Simulation summary

[hybrid DFT (HSE06)] epsilon-trinickel nitride: density of states within about 0.2 eV of the Fermi level = 0.317 states/eV per atom